Computed values

* β-SiC, point defect Ru_{C}, zero net charge: PBEsol (partly with r2SCAN force constants) + T-matrix and Boltzmann transport (remark: the same calculation in r2SCAN missed its lab check; may not be converged in the phonon mesh; from a small supercell, whose images affect the defect strongly) kL (300 K, defect conc. 1e17 cm⁻³) 480 W m-1 K-1, lattice component of the thermal conductivity at 300 K with 1 × 10¹⁸ defects per cm³ 464 W m-1 K-1, κL at 300 K with 1 × 10¹⁹ defects/cm³ 381 W m-1 K-1, phonon thermal conductivity at 300 K and a defect density of 1 × 10²⁰ cm⁻³ 182 W m-1 K-1
* wurtzite AlN (P63mc), interstitial O, charge +1, 1 unpaired electron, no free-carrier scattering, 1e20 defects/cm³, averaged over directions: r2SCAN + T-matrix and Boltzmann transport (remark: this method missed its lab check on dopants that give free carriers; the defect's scattering is probably a little low; leaves out scattering by the defect's spin or reorientation) lattice thermal conductivity κL at 300 K with the defect modeled as a massless force-constant perturbation 204 W m-1 K-1